DFT results

crystal, symmetry, system, theory, remark, result
amorphous InGaZnO4 (cooled at 270 K/ps), -, "In atom (with a share of the trapped electrons; neighbours O at 2.07, 2.30 and 2.56 Å; H at 2.07 Å; nearest metal In at 2.84 Å; 1.93 Å from the defect) at an O vacancy holding one H (charge -1; as H on metal; the missing O was bonded to 2 In and 1 Zn; nearest metals In at 1.9 Å, In at 2.0 Å, In at 2.6 Å, Ga at 3.2 Å and Ga at 3.3 Å)", r²SCAN, "not checked against measurements; a learned potential made the glass; metals trap two of the electrons, and in HSE06 such forms are almost never as stable as charge +1; includes a lasting rearrangement of the glass; without the cell's charged background, about 0.2 eV higher per unit of positive charge; with the core hole its sign may differ", "initial-state chemical shift of the In 1s binding energy from its mean in the defect-free film 0.38 eV; In 1s binding energy shift in the initial-state approximation, relative to the same atom without the defect 0.09 eV"
"the aqueous conversion of [NbO(C2H3O2)(OH)2(H2O)] (distorted octahedral, singlet, ligand bound by 2 carboxyl O) to [NbO(C2H3O2)(OH)2(H2O)2] (octahedral, singlet, ligand bound by 1 carboxyl O)", -, "balanced by liquid water; ligand, in any protonation state: acetate", PBE0-D3(BJ)/SMD//B3LYP-D4 with no outer waters, not checked against measurements, "standard Gibbs energy change (ΔG°, 25 °C) 3.4 kJ/mol"
bilayer of α-In2Se3-type Ga2Se3 (fourfold side up) on α-In2Se3-type Ga2Se3 (fourfold side down) sliding from AbBcA BcAaB to AbBcA CaBbC stacking, -, "atomic planes listed from the bottom, A/B/C for anions and a/b/c for cations", optB86b-vdW, not checked against measurements; sensitive to the choice of valence shells, interlayer binding energy (in AbBcA BcAaB stacking) 21.01 meV/Å²; peak interlayer shear stress (out of AbBcA BcAaB stacking) 424 MPa
pair of neutral Sn and Ta atoms in vacuum, -, "lowest-energy state found, with respect to the isolated atoms", scalar-relativistic CCSD(T), not checked against measurements, pair potential V(r) at r = 1 Å 277.8 eV
pair of neutral Fe and Rb atoms in vacuum, -, "lowest-energy state found, with respect to the isolated atoms", scalar-relativistic ωB97M-V, not checked against measurements, pair potential V(r) at r = 2 Å 1.926 eV; pair potential V(r) at r = 2.2 Å 0.828 eV; pair potential V(r) at r = 2.4 Å 0.223 eV; pair potential V(r) at r = 2.6 Å -0.126 eV
tetragonal P42/nmc ZrO2 with Pb substituting 9.38% of the cation sites and charge-compensating vacancies on 4.69% of the O sites, -, "relaxed lattice parameters and positions (zero stress), one Zr29Pb3O61 SQS, no configurational averaging", r²SCAN, "not checked against measurements; the tetragonal cell is distorted, and is tetragonal only on average", shortest pseudocubic lattice parameter 5.145 angstrom; median of the three pseudocubic lattice parameters 5.147 angstrom; longest pseudocubic lattice parameter 5.219 angstrom
an isolated pair of neutral Al and Kr atoms, -, "lowest electronic state found, relative to the separate atoms", scalar-relativistic ωB97M-V, not checked against measurements, pair potential V(r) at r = 3 Å 0.088 eV; pair potential V(r) at r = 3.25 Å 0.011 eV
"Sb single atom + 2 V_S (adjacent, both top layer) in free-standing 1H-WS2 monolayer", -, -, HSE06+rVV10 on r2SCAN+rVV10 geometries, the same calculation in r2SCAN+rVV10 missed its lab check, "binding strength at the deepest site, measured from the isolated atom (positive if bound) 3.57 eV; transition-state energy relative to the isolated atom, for passage through the sheet 3.63 eV; energy at the most stable site relative to an adatom on the pristine sheet -3.29 eV; energy at the through-sheet saddle point with respect to an adatom on the defect-free sheet 3.91 eV"
pair of neutral Mn and Rb atoms in vacuum, -, "lowest-energy state found, ratio of the interatomic potential to the unscreened nuclear repulsion", scalar-relativistic r2SCAN, not checked against measurements, interatomic screening function at 3.25 Å separation -4.65e-06; interatomic screening function at 3.5 Å separation -4.81e-05
α-cristobalite SiO2(101) slab with single (Q3) silanols at a coverage of 4.9 nm⁻², -, "Cl atom (in CH3Cl3Mo; bonded to Mo; one of 3 alike) of the adsorbed product of the step O-MoCl4* + AlMe3 → O-MoMeCl3* + AlMe2Cl (earlier: MoCl5 binds at O-H and loses Cl as HCl), at a coverage of 0.61/nm²", r2SCAN on r2SCAN+rVV10 geometries, the product may have lower forms, "Bader charge on Cl in the ground state -0.45 e; Q_Bader of Cl (final state, incl. core-hole charge) 0.11 e; gain in QTAIM electron population of the adsorbate due to the core hole (exaggerates the charge transfer) 0.15; spread of the Cl 2p3/2 initial-state shifts across like atoms (highest minus lowest) 0.34 eV"
non-crystalline TiO2 with 4.1 surface OH groups per square nanometer, -, "reaction OH* + AcOH → OAc* + H2O (AcOH = acetic acid), 1.46 nm² supercell", HSE06-D3(BJ)//r2SCAN+rVV10, r2SCAN+rVV10 missed its lab check on barriers; one patch of a glass that a learned potential made, Ea from the adsorbed state 0.27 eV; ΔETS (vs. separated reactants) -1.05 eV
electron-impact cracking of MnO(OH) gas to MnO⁺ + OH + 2e⁻, -, -, r2SCAN-D4//ωB97X-D3(BJ), not checked against measurements, thermochemical reaction threshold ΔE(0 K) 12.39 eV
"amorphous mixed oxide of indium, gallium and zinc in the atomic proportions 3:2:1", -, "In atom (bonded to 6 O; 2.69 Å from the defect) at interstitial H (charge -1; as a hydroxyl; nearest metals Zn at 2.3 Å, Ga at 2.5 Å, In at 2.7 Å, In at 2.7 Å and In at 2.7 Å)", LAK on r2SCAN geometries, "such values missed their lab check, which had only other elements; a learned potential made the glass; it may ionize in a larger cell; metals trap two of the electrons, and in HSE06 such forms are almost never as stable as charge +1; includes a lasting rearrangement of the glass", ¹¹⁵In quadrupolar coupling constant C_Q 161 MHz
pair of neutral V and Nb atoms in vacuum, -, "for the lowest state found, signed by the polarity of the niobium end", scalar-relativistic r2SCAN, -, permanent dipole moment (PDM) at R = 0.6 Å -5.48 D; permanent dipole moment (PDM) at R = 0.7 Å -3.80 D; permanent dipole moment (PDM) at R = 0.8 Å -1.25 D; permanent dipole moment (PDM) at R = 0.9 Å 0.38 D; permanent dipole moment (PDM) at R = 1 Å 0.73 D; permanent dipole moment (PDM) at R = 1.1 Å 0.49 D
"aniline adsorbed on bare NiSi(010), in the setting Pnma, whose b is the shortest axis", -, "adsorbed as the whole molecule, 0.89 per square nanometre", r2SCAN+rVV10, "the thin slab distorts; the surface is metastable, as it has a lower form", deformation energy of the substrate 0.48 eV; E(adsorbate in adsorbed geometry) − E(relaxed free adsorbate) 3.01 eV; interaction energy of the deformed adsorbate and surface -5.78 eV; adsorption energy contribution from nonlocal vdW correlation -0.65 eV
Al-substituted m-phase HfO2 (P21/c) with an Al cation fraction of 12.5% and a compensating O-vacancy fraction of 3.12%, -, "relaxed lattice parameters and positions (zero stress), one Hf28Al4O62 SQS, no configurational averaging", HSE06 on r2SCAN+rVV10 geometries, not checked against measurements; a more distorted form of the stress-free polar phase is lower, energy above the polar orthorhombic phase (Pca2_1) -61.2 meV per formula unit
the gas-phase dissociation IrCp(CO)(NMe3) → IrCp(CO) + NMe3, -, -, r2SCAN-D4//ωB97X-D3(BJ), not checked against measurements; a ground state's spin is unsure, dissociation energy at 0 K 1.61 eV
surface reaction Al(N(CH3)2)3(ads) + CuI(ads) → Al(N(CH3)2)3I(ads) + Cu(ads) on θ-CuAl2(001) with Al termination, -, -, optB88-vdW//rev-vdW-DF2, this method puts whole depositions too far uphill; the surface itself rearranges, reaction energy at infinite separation of the adsorbed species 0.05 eV
"Si(100)(2×1) with 0.5 ML NH2 and 0.5 ML H paired on each dimer, with NH2 confined to one side of the row", -, "surface N atom (bonded to 2 H and Si, and to Hf of the adsorbate; 0.1 Å below the adsorbate-free surface's top heavy atom) beside the adsorbed product of the step N-H* + Hf(NEtMe)4 → N-Hf(NEtMe)3* + HNEtMe, at a coverage of 0.85/nm²", r2SCAN+rVV10, the product may have lower forms, bond length d(N-H) 1.02 angstrom; bond length d(N-Si) 1.80 angstrom; surface–adsorbate N–Hf bond length 2.50 angstrom
adsorbate-free GaAs(110), -, "reaction Al(CH3)3(g) → Al(CH3)2* + CH3* (dissociative adsorption; Al(CH3)2 goes to the As atom and CH3 to the Ga atom) at two bonded surface atoms (bare Ga and bare As), 1.35 nm² surface cell", rev-vdW-DF2//r2SCAN+rVV10, not checked against measurements, reactant adsorption energy (negative if bound) -0.94 eV; reaction energy relative to the separated reactants -1.04 eV
third intermediate in the aqueous cleavage of the Si-N bond of Si(NH2)2(OH)-NHSiH3 (a cluster model of silicon nitride) by HCl, -, "3 further explicit waters, etchant at 1 mol/L, its parts already together, associative path; at this point: adduct", ωB97M-V/SMD//B3LYP-D4, -, Wiberg bond order between the central Si and the leaving N 0.41; intrinsic atomic orbital partial charge on the central silicon atom 1.67 e; IAO partial charge of the leaving nitrogen atom -0.92 e; Wiberg bond index of the newly formed Si–Cl bond 0.44
HfO2/SiO2 gate stack on Si0.5Ge0.5(001) biaxially strained to Si, -, Si atom (bonded to 4 O at 1.60 to 1.68 Å; 2.6 Å into the amorphous SiO2 from the SiO2/HfO2 interface nearest the channel's lower face) in a stack, PBEsol ΔSCF on HSE06 geometries, atoms' shifts narrowly missed their lab check; one small model of the interface; the alloy is an ordered stand-in; the frozen core made Si's shifts 12% too large in test molecules; includes this model's interface dipole, Si 2p XPS peak shift toward higher binding energy from the average position inside the Si0.5Ge0.5 4.20 eV; initial-state contribution to the Si 2p core-level shift relative to the mean line inside the Si0.5Ge0.5 2.14 eV; final-state screening component of the Si 2p XPS shift from the mean line in the bulk-like region of the Si0.5Ge0.5 2.06 eV
zinc-blende Al0.67Sc0.33N doped with 12.5% Zn on the cation sublattice and compensated by 4.17% vacancies on the N sublattice, -, "relaxed lattice parameters and positions (zero stress), one Al26Sc16Zn6N46 SQS, no configurational averaging", r²SCAN, the same calculation in HSE06 missed its lab check, calculated Eg (counting any defect levels) 0.8 eV
first intermediate in the aqueous cleavage of the Si-N bond of Si(NHSiH3)2F-NHSiH3 (a cluster model of silicon nitride) by OH⁻ with N(CH3)4⁺, -, "3 further explicit waters, etchant at 1 mol/L, its parts already together, associative path; at this point: adduct", B3LYP-D4/C-PCM, -, Si(central)–N(leaving) bond length 1.767 angstrom; internuclear separation R(Si–O) of the new bond 1.772 angstrom; angle θ between the newly formed bond and the bond to the leaving group (LG) 94 degrees
RuAl, Pm-3m, "randomly placed interstitial N atoms, 11.8 per 100 lattice sites", r2SCAN on PBEsol geometries, -, approximate relative contribution of ruthenium to the PDOS at EF 96 %; approximate relative contribution of aluminum to the PDOS at EF 0.0 %; approximate relative contribution of nitrogen to the PDOS at EF 4 %
Ir(hfac)(CO)2 adsorbed on Ir(111), -, hfac: hexafluoroacetylacetonate, detailed balance with unit sticking on optB88-vdW//rev-vdW-DF2, the same calculation in rev-vdW-DF2 missed its lab check on binding energies, log10 k_des (s⁻¹) at 200 °C -10.7; log10 k_des (s⁻¹) at 300 °C -5.4; log10 k_des (s⁻¹) at 400 °C -1.7
cubic Al, Fm-3m, "constant hydrostatic P = 8 GPa, tension ∥ [111], other σij relaxed, σ and ε referenced to the state under P alone", r²SCAN, past the first instability in r2SCAN, strain enthalpy at 35% tensile strain 460.7 meV atom⁻¹
conversion of WO2Cl2(g) + 5 SiH2Cl2(g) into WSi2(s) + SiCl2(g) + 2 SiO(g) + 10 HCl(g), -, -, RPBE//rev-vdW-DF2, "this method missed its lab check, putting depositions too far uphill", "electronic reaction energy ΔEr 9.82 eV; thermodynamic driving force as ΔG of reaction at 200 °C, each gas at 1 bar 5.25 eV; thermodynamic driving force as ΔG of reaction at 300 °C, each gas at 1 bar 4.35 eV; thermodynamic driving force as ΔG of reaction at 400 °C, each gas at 1 bar 3.46 eV"
amorphous Si3N4, -, "reaction Si-N + NH3 → Si-NH2 + H-N of one molecule with one Si-N bond, at one 1.65 Å bond picked for a low transition state and for a low product, with the attacked Si bonded to 4 N, and the leaving N to 3 Si at angles of 118° and 132° to the bond", transition-state theory on r2SCAN+rVV10, not checked against measurements; a learned potential made the glass; the attacked bond doesn't fully break; no tunnelling or back reaction, "decadic logarithm of the kinetic prefactor in s⁻¹ with the zero-point vibrational term at 25 °C 14.9; log10 of the first-order rate constant in s⁻¹ at 400 °C for a molecule adjacent to the bond 4.0; log10 of the reaction rate per bond in s⁻¹ at 400 °C, in equilibrium with the gas at 1 bar 0.2; decadic logarithm of the kinetic prefactor in s⁻¹ with the zero-point vibrational term at 400 °C 13.9; log10 of the first-order rate constant in s⁻¹ at 900 °C for a molecule adjacent to the bond 8.0; log10 of the reaction rate per bond in s⁻¹ at 900 °C, in equilibrium with the gas at 1 bar 2.1"
(01-12)-oriented InF3 surface, -, "reaction In* + 3 F* + 3 CH4(g) → In vacancy + In(CH3)3(g) + 3 HF(g) at a top In atom (originally bonded to 6 F), 1.17 nm² surface cell", rev-vdW-DF2//r2SCAN+rVV10, r2SCAN+rVV10 missed its lab check on which materials etch, overall reaction energy per atom removed 6.83 eV
amorphous In-Ga-Zn oxide (In:Ga:Zn = 5:1:6), -, "O atom (bonded to 3 In and 1 Zn; to 2 In and 1 Zn without the defect; 2.79 Å from the defect) at interstitial H (charge -1; as a hydroxyl; nearest metals Zn at 2.1 Å, In at 2.4 Å, Zn at 2.5 Å, Zn at 2.6 Å and Zn at 2.9 Å)", HSE06 on r2SCAN geometries, "such values missed their lab check; a learned potential made the glass; the structure isn't a minimum in HSE06; it may ionize in a larger cell; metals trap two of the electrons, and in HSE06 such forms are almost never as stable as charge +1; includes a lasting rearrangement of the glass", ¹⁷O quadrupolar coupling constant C_Q -1.62 MHz
wurtzite AlN with Sc on 41.7% of the cation sites, -, "(0001) film at -2% biaxial strain, one quasi-random Al28Sc20N48 cell", r2SCAN+rVV10, -, mean net Bader charge of Al 2.49 e; mean net Bader charge of Sc 1.87 e; mean net Bader charge of N -2.23 e